{"formula": "BeCo3Si2", "sg": "Cmmm, #65", "case": "(1 1 1) slab", "xc": "DFT-r2SCAN", "vacuum work function [eV]": 4.71}
{"formula": "Cu6Ge", "sg": "R-3m", "case": "(10-14) surface", "xc": "DFT-r2SCAN", "vacuum work function [eV]": 4.44}
{"formula": "B2 NiMn", "case": "(1 1 1) slab", "xc": "DFT-r2SCAN", "vacuum work function [eV]": 4.02}
{"formula": "Ba4CsGe3", "sg": "I4/mcm, #140", "case": "(1 0 2) slab", "xc": "r2SCAN+rVV10", "vacuum work function [eV]": 2.39}
{"formula": "Sc2TaN2", "sg": "P4/nmm", "case": "(210) surface", "xc": "DFT-r2SCAN", "vacuum work function [eV]": 2.85}
{"formula": "BaThSbS", "sg": "P4/nmm", "case": "(001) surface", "xc": "r2SCAN+rVV10", "vacuum work function [eV]": 1.19}
{"formula": "Ga4Co2Fe", "sg": "I4/mmm, #139", "case": "(1 1 2) slab", "xc": "DFT-r2SCAN", "vacuum work function [eV]": 4.48}
{"formula": "PtMg3", "sg": "Pm-3m, #221", "case": "(1 1 0) slab", "xc": "DFT-r2SCAN", "vacuum work function [eV]": 3.17}
{"formula": "LaNiRu", "sg": "Imma", "case": "(001) surface, no spin", "xc": "DFT-PBEsol", "vacuum work function [eV]": 3.19}
{"formula": "InY3S", "sg": "Pnma, #62", "case": "(1 1 1) slab", "xc": "r2SCAN+rVV10", "vacuum work function [eV]": 3.03}
{"formula": "LaZr2N3", "sg": "P-3m1", "case": "(0001) surface", "xc": "DFT-r2SCAN", "vacuum work function [eV]": 3.05}
{"formula": "Al4Pt2Ir2Co", "sg": "I4/mmm, #139", "case": "(0 0 1) slab", "xc": "DFT-r2SCAN", "vacuum work function [eV]": 5.34}
{"formula": "Zr2WRe3", "sg": "R-3", "case": "(10-10) surface", "xc": "DFT-r2SCAN", "vacuum work function [eV]": 4.16}
{"formula": "AuMo2Ti", "sg": "P4/nmm, #129", "case": "(0 0 1) slab", "xc": "DFT-r2SCAN", "vacuum work function [eV]": 4.93}
{"formula": "Bi2Au5Sb4", "sg": "P-3m1, #164", "case": "(10-10) slab", "xc": "DFT (LDA)", "vacuum work function [eV]": 4.60}
{"formula": "Pt2Ge5", "sg": "C2/c, #15", "case": "(1 0 0) slab", "xc": "DFT-r2SCAN", "vacuum work function [eV]": 4.65}
{"formula": "K2Br", "sg": "P63/mmc, #194", "case": "(0001) slab", "xc": "DFT-r2SCAN", "vacuum work function [eV]": 2.87}
{"formula": "FeMn4V5", "sg": "R-3m, #166", "case": "(11-20) slab", "xc": "DFT-r2SCAN", "vacuum work function [eV]": 4.52}
{"formula": "Ca5Pt3", "sg": "I4/mcm", "case": "(101) surface", "xc": "DFT-r2SCAN", "vacuum work function [eV]": 2.84}
{"formula": "LaNi2Ir3", "sg": "P6/mmm", "case": "(11-22) surface, no spin", "xc": "DFT-r2SCAN", "vacuum work function [eV]": 4.18}
{"formula": "BaIr2B2", "sg": "I4/mmm", "case": "(001) surface", "xc": "r2SCAN+rVV10", "vacuum work function [eV]": 2.27}
{"formula": "Hf2NI2", "sg": "P-3c1, #165", "case": "(0001) slab", "xc": "r2SCAN+rVV10", "vacuum work function [eV]": 3.18}
{"formula": "Mg7La4Ge6", "sg": "C2/m, #12", "case": "(0 0 1) slab", "xc": "DFT-r2SCAN", "vacuum work function [eV]": 2.81}
{"formula": "Zr2VSi2", "sg": "P4/mbm", "case": "(111) surface", "xc": "DFT-r2SCAN", "vacuum work function [eV]": 4.15}
{"formula": "IrMoB", "sg": "Pnma, #62", "case": "(2 1 0) slab", "xc": "DFT-r2SCAN", "vacuum work function [eV]": 4.95}
{"formula": "Sn4Cu3I", "sg": "R-3m, #166", "case": "(0001) slab", "xc": "r2SCAN+rVV10", "vacuum work function [eV]": 5.15}
{"formula": "Ag2Ti4SiC2", "sg": "P63/mmc, #194", "case": "(0001) slab", "xc": "DFT-r2SCAN", "vacuum work function [eV]": 3.58}
{"formula": "SnHoGe", "sg": "Cmcm, #63", "case": "(0 2 1) slab", "xc": "DFT-r2SCAN", "vacuum work function [eV]": 4.46}
{"formula": "MoCa2O4", "sg": "Pbca, #61", "case": "(0 0 1) slab", "xc": "DFT-r2SCAN", "vacuum work function [eV]": 1.72}
{"formula": "NiNdSi2", "sg": "Cmcm, #63", "case": "(0 0 1) slab, no spin", "xc": "DFT-r2SCAN", "vacuum work function [eV]": 3.94}
{"formula": "Ni2La2Se", "sg": "Cmmm, #65", "case": "(0 1 0) slab, no spin", "xc": "DFT-r2SCAN", "vacuum work function [eV]": 3.60}
{"formula": "TiPa2La2N5", "sg": "Immm, #71", "case": "(0 0 1) slab", "xc": "DFT-r2SCAN", "vacuum work function [eV]": 2.71}